Simulation summary

At the DFT (PBE) level, double perovskite Sr2AlSbO6 (uniaxially strained by +1.5% along [110]) shows a mean atomic volume of 12 Å³/atom.
According to SevenNet-l3i5 (machine-learned potential), Ru2PtCuAl [I4mm] has a lowest zone-center optical phonon frequency (negative if imaginary) of 100.2 cm-1.
At the PET-MAD-S 1.6 (machine-learned potential) level, YIn2N3 [P-3m1] (in the YSc2N3 lattice) shows a B0 of 236 GPa.
According to DFT (PBEsol), HfZrCN [Pm] has a cell parameter a of 5.610 angstrom, a b lattice parameter of 3.244 angstrom, a c of 10.75 angstrom, a theoretical density of 10.19 g/cm^3, an average nearest-neighbour interatomic distance of 2.271 angstrom and a conventional unit cell angle β of 99.99 deg.
According to PBE+D3(BJ), InB3N3As [Pmm2] has a DOS near EF (about ±0.2 eV) of 0.197 states/eV per atom.
According to BLYP, ScIn3Al2N6 [Cm] has a calculated Eg of 1.3 eV.
At the Stillinger-Weber (force field) level, CdHgSeTe [P3m1] (remark: without LO-TO splitting) shows a highest phonon wavenumber at q = 0 (without LO–TO splitting) of 241 cm-1.
According to MACE-MPA-0 (machine-learned potential), NbTaV2O8 [Pm] (ε_biax = +0.5% in the (001) plane) has a strain-induced change in total energy of 0.425 meV/atom and a mean biaxial stress (tension positive) of 1.151 GPa.
At the MACE-MPA-0 (machine-learned potential) level, VTiN2 [P-3m1] shows a lowest zone-center optical phonon frequency (negative if imaginary) of 159.3 cm-1.
According to SevenNet-0 (machine-learned potential), MgZn6O7 [Cm] (+0.5% biaxial strain in the (001) plane) has a mean atomic volume of 12 Å³/atom.
At the DFT (PBEsol) level, Ti3Ag [Pm-3m] shows a cell parameter a of 4.037 angstrom, a theoretical density of 6.348 g/cm^3 and an average nearest-neighbour interatomic distance of 2.854 angstrom.
According to DFT (PBEsol), Sn3SiO8 [R-3] (ε_biax = -1% in the (0001) plane) (remark: doubtful) has a hole effective mass (harmonic mean over directions) of 3.000 m0.